Computed values

At the RPBE//rev-vdW-DF2 level, the reaction Ru(PhEt)(chd)* → Ru(PhEt)* + chd* on Ru(0001) (PhEt: ethylbenzene, chd: 1,3-cyclohexadiene) (remark: this method puts whole depositions too far uphill) shows a reaction energy (each species adsorbed separately) of -1.86 eV.
At the RPBE//rev-vdW-DF2 level, AlH3Cl* dissociation to AlH2Cl* + H* at the (110) surface of molybdenum (remark: this method puts whole depositions too far uphill; a bond is so stretched that an adsorbate may be little more than its pieces) shows a reaction energy (each species adsorbed separately) of -0.54 eV.